When IrP<sub>3</sub>O<sub>9</sub> (P-1, No. 2) is calculated with r²SCAN, the average Bader volume of Ir is 13.4 Å^3, the average Bader volume of P is 2.9 Å^3 and the average Bader volume of O is 15.6 Å^3. When Zn<sub>12</sub>Hf (I4/mmm, No. 139) is calculated with r²SCAN, the optical absorption per unit volume of a small spherical particle in water between 400 and 700 nm is 7.8 μm²/μm³ and the optical absorption per unit volume of a small spherical particle in water between 700 and 1350 nm is 4.4 μm²/μm³.